Ti-Ni compound Ti7Ni6 [R-3m], (10-11) slab, 8.2 Å thick film / GGA-PBEsol / calculated band-gap energy 0.00 eV
Sc-Cu-In compound ScCuIn [P-62m], (10-10) slab, 6.3 Å thick film / LDA / work function φ 3.58 eV
Ca2Pd6Sb (calcium palladium antimonide) [C2/m], (110) slab, 9.7 Å thick film / GGA-PBEsol / near-Fermi-level density of states (DOS, window half-width ≈ 0.2 eV) 0.477 states/eV per atom
AgHg2InTe4 (silver mercury indium telluride) [I-42m], Li incorporated on the Hg sublattice, 1 out of 8 / r2SCAN+SOC (remark: doubtful: it includes the strain energy of another functional's geometry) / substitutional energy -1.16 eV
Hf-Rh-Ga compound HfRh2Ga [P4/mmm] / GGA-PBEsol / near-Fermi-level density of states (DOS, window half-width ≈ 0.4 eV) 0.474 states/eV per atom
Sn5BiSe6 (tin bismuth selenide) [C2/m] / GGA-PBEsol / elastic Debye temperature θD 175.7 K
Al2B3As3Sb2 [Imm2] / PET-MAD-S 1.6 (machine-learned potential) (remark: without LO-TO splitting) / top zone-centre optical mode 623 cm⁻¹
PbCdSeTe [P1], neutral Te interstitial, 36-atom cell / rVV10 / calculated largest energy gap near the Fermi level 0.331 eV / calculated electronic gap between occupied and empty levels 0.331 eV
Ca2PdH4 (calcium palladium hydride) [I4/mmm], neutral Cu in an interstitial position, 35-atom simulation cell, with respect to the elemental phases / GGA-PBEsol / energy of formation 1.09 eV
Pd-Ga compound PdGa3 [Cmcm], (100) slab, 6.8 Å thick film / r2SCAN+SOC / calculated band-gap energy 0.00 eV
stannite Cu2HgSnS4, Cd incorporated on the Hg sublattice, 1 out of 4 / GGA-PBEsol / substitutional energy -0.84 eV
Mg-Er compound MgEr2 [I4/mmm] / WC / near-Fermi-level density of states (DOS, window half-width ≈ 0.2 eV) 11.62 states/eV per atom / mean Fermi velocity ⟨vF⟩ 0.268 10⁵ m/s / spin polarisation near the Fermi level -93.01 % / largest single-site spin moment (m_max) 2.354 μ_B
In2Al5GaP6Sb2 [Pm] / r²SCAN (remark: doubtful) / electron band mass 0.33 m0
SnPt2SSe5 [Cm] / PET-MAD-S 1.6 (machine-learned potential) (remark: doubtful: it includes the strain energy of another functional's geometry) / ΔEf -0.45 eV/atom
CaMg3CuSe5 (calcium magnesium copper selenide) [Imm2] / PBEsol+DMFT / largest local d moment surviving at long times in the paramagnet 0.049 μ_B / maximum instantaneous local moment of a d shell 0.437 μ_B / quasiparticle mass enhancement factor m*/mb 1.018
V-Cr compound VCr [Cmmm], (010) slab, 4.1 Å thick film / LDA (VWN) / near-Fermi-level density of states (DOS, window half-width ≈ 0.2 eV) 1.624 states/eV per atom
Rh-Ni-Al compound RhNiAl2 [P4/mmm] / r²SCAN (remark: doubtful: the average over energy may be far from the value at the Fermi level itself, and can even change the other way) / near-Fermi-level density of states (DOS, window half-width ≈ 0.4 eV) 0.469 states/eV per atom
LaIrO4 (lanthanum iridium oxide) [P2_1/c] / GGA-PBEsol (remark: without LO-TO splitting) / top zone-centre optical mode 683 cm⁻¹
HfNb2CN2 (110) surface [I4mm], 4.4 Å thick film / r2SCAN+SOC / near-Fermi-level density of states (DOS, window half-width ≈ 0.2 eV) 0.446 states/eV per atom
SrRhCoAs2 (strontium rhodium cobalt arsenide) [I-4m2], (100) slab, 3.9 Å thick film / HSE (remark: doubtful) / work function φ 4.63 eV
Y3ScC2Se2 [P3m1], (11-20) surface, 5.5 Å film / LDA / electron affinity χ 3.67 eV
Rb3OI [P63/mmc], neutral Rb vacancy, 30-atom cell, from the pure elements / GGA-PBEsol / energy of formation 1.98 eV
BaPdSi (barium palladium silicide) [P2_13] / GGA-PBEsol / near-Fermi-level density of states (DOS, window half-width ≈ 0.4 eV) 0.338 states/eV per atom
angelellite (Fe4As2O11), Mn incorporated on the Fe sublattice (site 2 of 2), 1 out of 8 / HSE (remark: not the ground state; doubtful: it includes the strain energy of another functional's geometry) / substitutional energy -0.49 eV
InN [F-43m], Na substituting for In, 1 in 16 / PBEsol+SOC / total spin moment per cell 1.929 μ_B / largest single-site spin moment (m_max) 0.232 μ_B / highest atom-resolved orbital moment mL in absolute value 0.000 μ_B
La2NBi (100) surface [P4/nmm], 11.9 Å thick film / r2SCAN+SOC / near-Fermi-level density of states (DOS, window half-width ≈ 0.2 eV) 0.184 states/eV per atom
MgCu2SiS4 [Pmn2_1] / DD-RSH-CAM / calculated largest energy gap near the Fermi level 3.804 eV / calculated electronic gap between occupied and empty levels 3.804 eV; vs experiment: band gap = 3.2 eV (orthorhombic)
Mo-W-Pt-Cu compound Mo2WPt6Cu3 [Cmmm] / HSE / cell volume per atom 14.3 Å³ per atom
Mg-Sc-Zr compound MgScZr2 [P4mm], (110) slab, 11.1 Å thick film / r2SCAN+SOC / work function φ 3.55 eV
Ruddlesden-Popper Ba2ZrO4 [I4/mmm], Sn incorporated on the Zr sublattice, 1 out of 5 / HSE (remark: doubtful: it includes the strain energy of another functional's geometry) / substitutional energy 5.49 eV
Y6AsPSb4 [Cmmm] / CHGNet 0.3.0 (machine-learned potential) / elastic Debye temperature θD 146.3 K
MgZnSiO4 [P2/m] / mBEEF / cell volume per atom 9.1 Å³ per atom